Simulation summary

* rhombohedral InGaZnO4 (11-20) on monoclinic Ba2ZnO3 (001): r2SCAN+rVV10 work of separation W_sep 1.41 J/m², shortest nearest-neighbour distance across the interface 1.88 angstrom, interfacial dipole 1.07 eV
* P63/mmc Mg(0001) on P4/mmm BaNb4O6(100), fit 4: r2SCAN+rVV10 work of separation W_sep 1.55 J/m², shortest nearest-neighbour distance across the interface 2.07 angstrom, Φ(Mg) − Φ(BaNb4O6) 0.569 eV
* trigonal Ti3O (0001) on orthorhombic Hf3AlN (010): r2SCAN+rVV10 work of separation W_sep 4.02 J/m², shortest nearest-neighbour distance across the interface 2.70 angstrom, Φ(Ti3O) − Φ(Hf3AlN) 0.498 eV
* tetragonal InBi (001) on orthorhombic Ni2Si (001): r2SCAN+rVV10 work of separation W_sep 1.63 J/m², shortest nearest-neighbour distance across the interface 2.54 angstrom, Φ(InBi) − Φ(Ni2Si) -0.0699 eV